1. the reaction H2* → 2 H* on Ru(10-15) precovered with 5.9 C2H5 per nm², 1.35 nm² cell: harmonic transition-state theory on optB88-vdW//rev-vdW-DF2 (remark: the same calculation in rev-vdW-DF2 missed its lab check on clean surfaces' barriers; the barrier may be too high, as the path starts above the reactants' lowest state; counts from the reactant's rearranged layer; the top may be too high, as its layer is in a higher form than the reactant's; the search may have missed a lower arrangement of the layer) decadic logarithm of the reactive sticking coefficient at 300 °C in the absence of blocking by the layer -4.3
2. CH3CH2I* → CH2CH2I* + H* on Mo(110) precovered with 2.7 CH2CHCH2/nm², 1.12 nm² cell: harmonic transition-state theory on RPBE//rev-vdW-DF2 (remark: the barrier may be too high, as the path starts above the reactants' lowest state; any barrier to entering the layer is left out; the saddle is mainly another motion than the bond's breaking; further bonds break past the saddle) decadic logarithm of the reactive sticking coefficient at 300 °C in the absence of blocking by the layer -7.2